First-principles data

formula; symmetry; method; incompressibility [GPa]
FeNiSi4; R-3m; DFT-r2SCAN; 187
AuSn5Sb4; I4/mmm; r2SCAN+rVV10; 63
US2O9; P-1; DFT-r2SCAN; 29
CoRh2TeO8; Cmmm; r2SCAN+U; 199
Gd6Co2Ga; Immm; DFT-r2SCAN; 50
MgNiIn3; P21/m; DFT-r2SCAN; 64
SrCa6Mg2; C2/m; DFT-r2SCAN; 20
Y3ScAg2; P4/mmm; DFT-r2SCAN; 60
Ag2Al2SnS6; C2/m; DFT-r2SCAN; 36
YB; P4/mmm; DFT-r2SCAN; 72
MgNbNi2Sn2; R3m; DFT-r2SCAN; 114
Ag3Mn3TiS8; R-3m; DFT-r2SCAN; 72
perovskite HoScO3; -; DFT-r2SCAN; 182
V2MnIr; F-43m; DFT-r2SCAN; 195
Rb6Sn2S7; P212121; r2SCAN+rVV10; 20
BaCuS2; P4/nmm; DFT-r2SCAN; 59
Zn2CrTa2O8; P-1; r2SCAN+U; 127
ordered V2In0.5Al0.5N; P-6m2; DFT-r2SCAN; 161
Ba3SiO; Pm-3m; r2SCAN+rVV10; 45
Ba2CaMg3; P4/mmm; DFT-r2SCAN; 19
Ca6N3IBr2; P-3m1; DFT-r2SCAN; 59
Ca5CoO6; C2/m; r2SCAN+U; 125
spinel Y2MgS4; -; DFT-r2SCAN; 67
ordered Sr2PBr0.5Cl0.5; P2/m; r2SCAN+rVV10; 35
CrNb2S6; C2/m; r2SCAN+rVV10; 40
BaBiO2F; P21/m; DFT-r2SCAN; 34
TiRhPt4; C2/m; DFT-r2SCAN; 260
AgHgSI; P212121; r2SCAN+rVV10; 27
SrGd2O4; Pnma; DFT-r2SCAN; 107
YBi2SbO8; Cmmm; DFT-r2SCAN; 154
MgMnO(PO4); Cc; r2SCAN+U; 118
ordered Hf0.5Ti0.5Pt; Amm2; DFT-r2SCAN; 187